Relaxed structures from a DFT study of W on Si's site at the 90° Shockley partial in Si (Fd-3m)

They can include metastable forms and reference structures, such as a clean host or a free molecule. Learned potentials proposed many of the starting structures, and made any amorphous part.

The defect in the dipole's cell (Si575W), relaxed in r2SCAN:
576
Lattice="18.8433 -18.9121 -0.0004 21.0148 18.9121 -0.0003 0 0 15.3992" pbc="T T T"
Si 16.457 -12.988 0.045
Si 23.084 -12.985 0.049
Si 18.672 -12.199 0.041
Si 25.256 -12.148 0.044
Si 11.93 -9.849 0.027
Si 18.641 -9.838 0
Si 7.477 -6.655 0.048
Si 9.707 -5.787 0.045
Si 30.725 3.388 0.038
Si 30.717 5.801 0.027
Si 32.948 6.665 0.041
Si 28.495 9.858 0.023
Si 15.178 12.152 0.037
Si 21.76 12.209 0.04
Si 17.348 12.997 0.049
Si 23.975 12.996 0.045
Si 21.007 -16.149 0.103
Si 16.554 -15.348 0.088
Si 9.698 -3.369 0.069
Si 31.759 -2.871 0.131
Si 5.072 -2.747 0.11
Si 35.358 2.755 0.096
Si 8.646 2.906 0.133
Si 4.34 3.573 0.104
Si 17.272 15.349 0.095
Si 23.878 15.357 0.094
Si 19.441 16.163 0.1
Si 37.955 -0.393 0.18
Si 2.48 0.405 0.193
Si 35.701 0.401 0.237
Si 4.738 -0.39 0.262
Si 31.312 -0.583 0.465
Si 9.088 0.626 0.534
Si 29.019 -0.519 1.288
Si 11.358 0.634 1.425
Si 15.74 -0.392 1.69
Si 22.415 -0.382 1.745
Si 18.003 0.396 1.749
Si 24.678 0.414 1.674
Si 13.148 -3.472 1.824
Si 19.904 -3.539 1.831
Si 26.495 -3.548 1.824
Si 15.447 -2.738 1.82
Si 22.142 -2.731 1.824
Si 18.284 2.745 1.813
Si 24.973 2.759 1.803
Si 11.774 2.916 1.787
Si 27.269 3.507 1.785
Si 13.987 3.607 1.805
Si 20.52 3.551 1.82
Si 15.292 -9.842 1.927
Si 21.956 -9.833 1.923
Si 28.524 -9.774 1.885
Si 17.524 -9.055 1.918
Si 24.153 -9.016 1.917
Si 17.559 -6.691 1.877
Si 24.185 -6.669 1.877
Si 13.085 -5.853 1.879
Si 19.793 -5.898 1.871
Si 26.393 -5.886 1.867
Si 28.695 -2.74 1.885
Si 14.049 5.948 1.853
Si 20.631 5.91 1.863
Si 27.333 5.879 1.854
Si 29.595 6.631 1.941
Si 16.259 6.705 1.869
Si 22.865 6.7 1.867
Si 9.687 6.819 1.871
Si 16.283 9.048 1.915
Si 29.61 9.035 1.949
Si 22.9 9.063 1.914
Si 25.132 9.846 1.923
Si 11.888 9.886 1.91
Si 18.481 9.852 1.919
Si 17.696 -16.142 2.021
Si 19.893 -15.345 2.019
Si 13.086 -13.028 1.971
Si 19.789 -12.989 1.972
Si 15.313 -12.215 1.962
Si 21.987 -12.189 1.967
Si 10.815 -9.026 1.953
Si 30.692 -6.689 1.952
Si 10.828 -6.62 1.958
Si 32.919 -6.026 1.967
Si 6.321 -5.886 1.979
Si 32.913 -3.71 1.963
Si 6.249 -3.513 2.021
Si 35.021 -2.764 2.024
Si 8.468 -2.646 2.03
Si 31.943 2.639 2.002
Si 5.44 2.775 2.039
Si 34.168 3.508 2.006
Si 7.567 3.672 2.045
Si 7.51 6.006 1.975
Si 18.448 12.205 1.967
Si 25.11 12.217 1.966
Si 20.645 13.002 1.972
Si 20.544 15.358 2.022
Si 22.739 16.153 2.027
Si 1.41 -0.398 2.113
Si 39.013 0.408 2.108
Si 34.628 -0.422 2.172
Si 5.806 0.427 2.21
Si 32.344 0.289 2.322
Si 8.086 -0.307 2.393
Si 28.044 0.398 3.308
Si 12.371 -0.3 3.419
Si 25.763 -0.37 3.579
Si 14.665 0.411 3.59
Si 18.811 -2.75 3.748
Si 25.445 -2.717 3.72
Si 12.025 -2.644 3.741
Si 19.078 -0.399 3.679
Si 21.333 0.409 3.674
Si 28.39 2.697 3.708
Si 14.994 2.756 3.72
Si 21.606 2.76 3.74
Si 17.218 3.541 3.742
Si 23.868 3.548 3.737
Si 10.772 3.767 3.738
Si 18.637 -9.842 3.848
Si 25.25 -9.787 3.844
Si 14.167 -9.05 3.847
Si 20.853 -9.045 3.841
Si 27.451 -8.985 3.809
Si 14.197 -6.669 3.808
Si 20.887 -6.686 3.8
Si 27.491 -6.648 3.789
Si 16.451 -5.902 3.796
Si 23.103 -5.877 3.792
Si 29.634 -5.678 3.82
Si 16.55 -3.538 3.75
Si 23.217 -3.518 3.755
Si 17.324 5.897 3.787
Si 23.97 5.91 3.787
Si 10.778 6.073 3.78
Si 19.539 6.699 3.793
Si 26.227 6.669 3.797
Si 12.993 6.761 3.781
Si 12.993 9.084 3.809
Si 19.573 9.058 3.839
Si 26.257 9.052 3.844
Si 15.199 9.834 3.846
Si 21.788 9.851 3.845
Si 16.549 -15.356 3.935
Si 16.451 -12.995 3.893
Si 23.093 -12.975 3.897
Si 18.667 -12.203 3.889
Si 25.266 -12.129 3.891
Si 11.93 -9.853 3.876
Si 7.477 -6.658 3.899
Si 9.706 -5.788 3.895
Si 9.697 -3.37 3.918
Si 35.353 2.742 3.943
Si 30.723 3.381 3.886
Si 30.718 5.795 3.876
Si 32.947 6.659 3.89
Si 28.495 9.854 3.875
Si 15.178 12.166 3.899
Si 21.759 12.211 3.89
Si 17.35 12.995 3.901
Si 23.973 12.999 3.896
Si 23.878 15.359 3.943
Si 21.011 -16.145 3.952
W 29.808 -3.165 4.011
Si 32.158 -2.982 4.039
Si 5.072 -2.745 3.959
Si 37.935 -0.398 4.037
Si 2.482 0.408 4.043
Si 8.646 2.905 3.981
Si 4.345 3.58 3.953
Si 17.252 15.344 3.956
Si 19.425 16.159 3.954
Si 4.74 -0.389 4.111
Si 35.668 0.383 4.095
Si 31.307 -0.791 4.208
Si 9.089 0.625 4.384
Si 29.022 -0.894 4.937
Si 11.358 0.634 5.274
Si 15.74 -0.392 5.539
Si 24.663 0.403 5.525
Si 22.403 -0.385 5.595
Si 18.003 0.396 5.598
Si 11.774 2.917 5.636
Si 28.528 -9.777 5.724
Si 17.555 -6.695 5.726
Si 24.146 -6.706 5.726
Si 30.708 -6.709 5.683
Si 26.356 -5.964 5.709
Si 13.084 -5.855 5.728
Si 19.789 -5.902 5.72
Si 26.315 -3.632 5.695
Si 13.148 -3.473 5.673
Si 19.896 -3.543 5.678
Si 15.447 -2.739 5.668
Si 22.131 -2.734 5.67
Si 18.283 2.745 5.662
Si 24.965 2.746 5.656
Si 27.267 3.464 5.653
Si 13.987 3.607 5.654
Si 20.519 3.55 5.669
Si 27.338 5.849 5.72
Si 14.049 5.947 5.697
Si 20.63 5.909 5.712
Si 16.259 6.704 5.717
Si 22.863 6.7 5.717
Si 9.689 6.816 5.715
Si 11.898 9.87 5.72
Si 13.079 -13.041 5.82
Si 19.783 -12.996 5.82
Si 15.307 -12.223 5.812
Si 21.98 -12.2 5.815
Si 15.288 -9.849 5.776
Si 21.941 -9.848 5.771
Si 17.52 -9.06 5.767
Si 10.813 -9.031 5.803
Si 24.137 -9.045 5.764
Si 10.827 -6.624 5.807
Si 32.925 -6.024 5.847
Si 6.321 -5.886 5.829
Si 31.942 2.598 5.825
Si 7.511 6.006 5.821
Si 29.595 6.617 5.794
Si 16.284 9.046 5.764
Si 29.609 9.025 5.8
Si 22.899 9.063 5.764
Si 25.132 9.846 5.772
Si 18.48 9.852 5.77
Si 18.449 12.206 5.82
Si 25.11 12.218 5.815
Si 20.645 13.002 5.823
Si 17.691 -16.146 5.868
Si 19.888 -15.351 5.867
Si 6.249 -3.513 5.87
Si 35.072 -2.757 5.932
Si 8.468 -2.646 5.88
Si 5.44 2.776 5.888
Si 34.162 3.491 5.85
Si 7.568 3.672 5.893
Si 20.543 15.358 5.872
Si 22.738 16.155 5.874
Si 32.986 -3.712 6.04
Si 28.546 -3.157 5.967
Si 1.408 -0.398 5.958
Si 34.571 -0.434 6.033
Si 39.01 0.406 5.954
Si 32.233 0.22 6.126
Si 5.806 0.427 6.06
Si 8.086 -0.307 6.242
Si 28.042 0.095 7.126
Si 12.371 -0.3 7.269
Si 25.722 -0.432 7.419
Si 14.664 0.412 7.439
Si 19.076 -0.4 7.53
Si 21.33 0.409 7.527
Si 28.402 2.516 7.507
Si 27.417 -6.736 7.649
Si 16.448 -5.904 7.646
Si 23.085 -5.897 7.648
Si 16.547 -3.539 7.6
Si 23.157 -3.545 7.616
Si 18.809 -2.752 7.599
Si 25.364 -2.755 7.617
Si 12.025 -2.644 7.59
Si 14.993 2.757 7.569
Si 21.604 2.759 7.59
Si 17.217 3.54 7.591
Si 23.866 3.545 7.587
Si 10.772 3.768 7.587
Si 17.322 5.896 7.637
Si 23.969 5.908 7.635
Si 10.779 6.074 7.628
Si 19.537 6.699 7.643
Si 26.224 6.672 7.641
Si 12.994 6.764 7.623
Si 12.995 9.09 7.645
Si 16.45 -12.996 7.743
Si 23.081 -12.991 7.747
Si 18.666 -12.207 7.738
Si 25.253 -12.157 7.742
Si 11.924 -9.864 7.725
Si 18.632 -9.847 7.698
Si 25.222 -9.825 7.696
Si 14.163 -9.057 7.696
Si 20.847 -9.054 7.691
Si 27.421 -9.054 7.656
Si 7.477 -6.658 7.747
Si 14.194 -6.673 7.657
Si 20.873 -6.698 7.652
Si 29.653 -6.114 7.667
Si 9.707 -5.789 7.744
Si 30.717 3.322 7.72
Si 30.711 5.757 7.721
Si 32.94 6.643 7.738
Si 19.573 9.057 7.689
Si 26.256 9.054 7.691
Si 15.206 9.822 7.703
Si 21.787 9.852 7.694
Si 28.495 9.853 7.723
Si 21.758 12.212 7.741
Si 23.972 13.001 7.744
Si 21.005 -16.151 7.801
Si 16.548 -15.355 7.784
Si 29.698 -3.825 7.837
Si 9.698 -3.371 7.767
Si 5.071 -2.745 7.808
Si 35.35 2.749 7.792
Si 8.646 2.906 7.83
Si 4.338 3.569 7.803
Si 15.185 12.15 7.762
Si 17.354 12.998 7.755
Si 17.298 15.35 7.843
Si 23.876 15.361 7.792
Si 19.46 16.166 7.82
Si 31.796 -2.887 7.874
Si 37.93 -0.396 7.879
Si 2.479 0.404 7.891
Si 35.658 0.392 7.93
Si 4.739 -0.389 7.959
Si 31.306 -0.615 8.198
Si 9.089 0.626 8.233
Si 29.037 -0.653 9.083
Si 11.359 0.635 9.124
Si 15.738 -0.391 9.39
Si 22.404 -0.389 9.444
Si 18 0.395 9.449
Si 24.668 0.395 9.372
Si 26.421 -3.597 9.53
Si 13.147 -3.473 9.523
Si 19.883 -3.543 9.535
Si 15.447 -2.738 9.52
Si 22.113 -2.735 9.535
Si 18.281 2.744 9.512
Si 24.973 2.738 9.498
Si 11.774 2.918 9.486
Si 27.287 3.422 9.455
Si 13.986 3.609 9.502
Si 20.517 3.55 9.519
Si 27.344 5.823 9.538
Si 14.047 5.95 9.546
Si 15.291 -9.842 9.626
Si 21.943 -9.845 9.622
Si 28.52 -9.796 9.581
Si 17.522 -9.057 9.618
Si 24.139 -9.039 9.616
Si 30.748 -6.806 9.609
Si 17.554 -6.694 9.577
Si 24.156 -6.696 9.578
Si 13.084 -5.856 9.577
Si 19.786 -5.903 9.573
Si 26.363 -5.932 9.567
Si 28.632 -2.896 9.633
Si 20.628 5.909 9.561
Si 29.595 6.607 9.634
Si 16.259 6.7 9.57
Si 22.861 6.701 9.564
Si 9.685 6.801 9.569
Si 16.286 9.04 9.621
Si 29.609 9.019 9.644
Si 22.899 9.064 9.611
Si 11.909 9.796 9.593
Si 18.481 9.851 9.622
Si 25.129 9.852 9.616
Si 17.69 -16.143 9.719
Si 19.888 -15.35 9.717
Si 13.087 -13.024 9.671
Si 19.783 -12.994 9.67
Si 15.314 -12.214 9.662
Si 21.981 -12.199 9.666
Si 10.812 -9.034 9.65
Si 10.827 -6.626 9.656
Si 32.924 -5.989 9.684
Si 6.322 -5.885 9.677
Si 6.25 -3.512 9.719
Si 8.469 -2.645 9.728
Si 31.953 2.649 9.698
Si 5.437 2.771 9.739
Si 34.175 3.517 9.704
Si 7.565 3.664 9.744
Si 7.506 5.996 9.674
Si 18.45 12.204 9.673
Si 25.109 12.222 9.662
Si 20.647 13.003 9.674
Si 20.559 15.359 9.735
Si 22.75 16.155 9.732
Si 32.88 -3.657 9.776
Si 35.006 -2.76 9.754
Si 1.406 -0.399 9.807
Si 39.007 0.408 9.799
Si 34.617 -0.415 9.893
Si 5.806 0.424 9.909
Si 32.334 0.315 10.048
Si 8.087 -0.307 10.091
Si 12.371 -0.299 11.119
Si 28.031 0.317 11.069
Si 25.741 -0.395 11.276
Si 14.663 0.415 11.29
Si 25.416 -2.737 11.439
Si 12.025 -2.643 11.44
Si 19.075 -0.399 11.38
Si 21.33 0.41 11.375
Si 28.393 2.655 11.405
Si 14.991 2.762 11.422
Si 21.606 2.76 11.437
Si 17.218 3.537 11.442
Si 23.869 3.548 11.429
Si 10.771 3.763 11.439
Si 18.636 -9.842 11.549
Si 25.224 -9.821 11.547
Si 14.167 -9.05 11.547
Si 20.851 -9.048 11.542
Si 27.422 -9.047 11.508
Si 14.196 -6.668 11.508
Si 20.881 -6.69 11.502
Si 27.423 -6.728 11.497
Si 29.643 -6.054 11.513
Si 16.45 -5.901 11.498
Si 23.095 -5.885 11.498
Si 29.659 -3.753 11.541
Si 16.546 -3.537 11.454
Si 23.195 -3.529 11.456
Si 18.806 -2.749 11.456
Si 17.324 5.891 11.488
Si 23.97 5.91 11.479
Si 10.778 6.068 11.483
Si 12.998 6.743 11.487
Si 19.538 6.697 11.493
Si 26.226 6.67 11.466
Si 13.003 9.061 11.523
Si 19.574 9.055 11.539
Si 26.257 9.053 11.526
Si 15.201 9.833 11.548
Si 21.789 9.85 11.544
Si 16.553 -15.349 11.636
Si 16.454 -12.989 11.594
Si 23.081 -12.99 11.598
Si 18.669 -12.202 11.589
Si 25.254 -12.155 11.593
Si 11.929 -9.853 11.576
Si 7.477 -6.659 11.594
Si 9.707 -5.789 11.593
Si 9.697 -3.371 11.617
Si 35.356 2.757 11.645
Si 30.725 3.374 11.588
Si 30.716 5.79 11.577
Si 32.947 6.66 11.59
Si 28.496 9.852 11.568
Si 15.174 12.166 11.604
Si 21.761 12.21 11.591
Si 17.347 12.999 11.603
Si 23.975 13 11.595
Si 23.886 15.36 11.645
Si 21.005 -16.15 11.651
Si 31.787 -2.886 11.7
Si 5.078 -2.746 11.659
Si 37.946 -0.393 11.735
Si 2.48 0.405 11.738
Si 8.645 2.902 11.682
Si 4.338 3.57 11.653
Si 17.255 15.352 11.667
Si 19.43 16.162 11.659
Si 4.739 -0.39 11.808
Si 35.688 0.402 11.792
Si 31.332 -0.602 12.043
Si 9.088 0.623 12.084
Si 29.056 -0.601 12.924
Si 11.358 0.633 12.976
Si 15.739 -0.39 13.239
Si 24.664 0.415 13.223
Si 22.407 -0.381 13.292
Si 18.003 0.396 13.3
Si 24.97 2.761 13.349
Si 11.773 2.916 13.339
Si 27.261 3.52 13.323
Si 28.52 -9.788 13.433
Si 17.56 -6.689 13.428
Si 24.168 -6.685 13.427
Si 13.084 -5.853 13.428
Si 19.794 -5.897 13.423
Si 26.373 -5.911 13.415
Si 26.439 -3.571 13.373
Si 13.147 -3.471 13.374
Si 19.902 -3.538 13.383
Si 28.65 -2.868 13.409
Si 15.446 -2.737 13.371
Si 22.14 -2.73 13.379
Si 18.284 2.744 13.363
Si 13.986 3.608 13.36
Si 20.521 3.55 13.368
Si 14.047 5.949 13.412
Si 20.631 5.909 13.411
Si 27.33 5.888 13.394
Si 16.259 6.699 13.417
Si 22.865 6.7 13.413
Si 9.685 6.807 13.42
Si 11.901 9.824 13.444
Si 13.091 -13.017 13.522
Si 19.786 -12.991 13.521
Si 15.318 -12.209 13.513
Si 21.984 -12.194 13.516
Si 15.295 -9.838 13.477
Si 21.948 -9.839 13.472
Si 17.526 -9.053 13.469
Si 10.814 -9.025 13.502
Si 24.144 -9.029 13.466
Si 30.733 -6.771 13.455
Si 10.828 -6.62 13.507
Si 32.917 -5.979 13.531
Si 6.322 -5.887 13.527
Si 7.507 5.999 13.525
Si 29.594 6.632 13.488
Si 16.286 9.04 13.462
Si 29.61 9.035 13.496
Si 22.901 9.062 13.461
Si 25.134 9.844 13.463
Si 18.481 9.851 13.47
Si 18.448 12.204 13.518
Si 25.111 12.216 13.51
Si 20.646 13.002 13.521
Si 17.694 -16.141 13.57
Si 19.891 -15.347 13.568
Si 32.864 -3.647 13.612
Si 6.252 -3.513 13.571
Si 34.995 -2.759 13.596
Si 8.47 -2.646 13.58
Si 31.958 2.661 13.551
Si 5.437 2.772 13.589
Si 34.18 3.523 13.556
Si 7.565 3.667 13.594
Si 20.551 15.358 13.569
Si 22.745 16.154 13.575
Si 1.415 -0.399 13.658
Si 34.626 -0.411 13.74
Si 39.023 0.412 13.65
Si 5.803 0.424 13.759
Si 8.085 -0.308 13.943
Si 32.347 0.324 13.896
Si 28.021 0.409 14.86
Si 12.372 -0.301 14.97
Si 25.755 -0.371 15.116
Si 14.665 0.411 15.141
Si 19.08 -0.398 15.231
Si 21.335 0.411 15.227
Si 28.387 2.717 15.232
Si 27.431 -6.711 15.345
Si 16.452 -5.899 15.346
Si 23.108 -5.873 15.347
Si 16.551 -3.536 15.301
Si 23.22 -3.516 15.307
Si 18.814 -2.749 15.302
Si 25.447 -2.716 15.292
Si 12.025 -2.643 15.291
Si 14.995 2.755 15.272
Si 21.607 2.762 15.289
Si 17.219 3.54 15.292
Si 23.869 3.553 15.284
Si 10.772 3.768 15.29
Si 17.325 5.896 15.338
Si 23.97 5.915 15.333
Si 10.777 6.075 15.335
Si 19.54 6.698 15.342
Si 26.222 6.688 15.334
Si 12.99 6.771 15.343
Si 25.229 -9.813 15.397
Si 14.168 -9.047 15.397
Si 20.857 -9.042 15.393
Si 27.424 -9.032 15.359
Si 14.198 -6.666 15.357
Si 20.892 -6.683 15.353
Si 29.643 -6.011 15.371
Si 29.62 -3.705 15.377
Si 12.988 9.099 15.383
Si 19.575 9.056 15.388
Si 26.255 9.064 15.387
Si 15.202 9.825 15.39
Si 21.79 9.849 15.393
